Calculations on a native Si interstitial next to a substitutional Ge dopant in c-Si (charge +1, spin 1/2, about Cs symmetry, nucleus: Si with 4 Si at 2.35 to 2.38 Å, 3.06 Å from the atom with the most spin, mean of 2 alike) with DD-PBE0 on HSE06 geometries (remark: this charge is never the stable one; the isotropic part lacks core polarization) yield a ²⁹Si Fermi contact term of -16.9 MHz and a silicon-29 dipolar hyperfine coupling constant (A∥ − A_iso)/2 of -1.61 MHz.
With PBEsol on HSE06 geometries, we obtain for an interstitial H atom next to a substitutional C impurity at the N site in beta-Si₃N₄ (charge -1, spin 1/2, on the N site with 3 Si at a mean 1.74 Å, about Cs symmetry, nucleus: Si with 4 N at 1.71 to 1.73 Å, 3.11 Å from the atom with the most spin, mean of 2 alike) (remark: this charge is never the stable one; the isotropic part lacks core polarization) a ²⁹Si Fermi contact term of -103 MHz and a silicon-29 dipolar hyperfine coupling constant (A∥ − A_iso)/2 of -3.85 MHz.
With HSE06 hybrid DFT, we obtain for a substitutional F impurity at the C site in 4H-SiC (4H polytype, charge 0, spin 1/2, on the quasi-cubic site of C, about Cs symmetry, nucleus: Si with 4 C at 1.89 to 1.90 Å, 2.65 Å from the atom with the most spin, mean of 2 alike) (remark: the isotropic part lacks core polarization) a ²⁹Si Fermi contact term of -11.7 MHz and a silicon-29 dipolar hyperfine coupling constant (A∥ − A_iso)/2 of -1.67 MHz.
With HSE06 hybrid DFT, we obtain for an interstitial H atom next to a substitutional C impurity at the N site in sinoite (Si₂N₂O) (charge -1, spin 1/2, about C1 symmetry, nucleus: Si with 1 O at 1.64 Å, 3 N at 1.74 to 1.84 Å and 1 H at 1.80 Å, 1.8 Å from the atom with the most spin) (remark: this charge is never the stable one; the isotropic part lacks core polarization) a ²⁹Si Fermi contact term of -66.7 MHz and a silicon-29 dipolar hyperfine coupling constant (A∥ − A_iso)/2 of -13.2 MHz.